compound, space group, functional, electron effective mass [m_e]
MoSeTe, C2/m, PBE+D3(BJ), 0.51
Cs3RbO2, Pn-3m, PBEsol, 0.33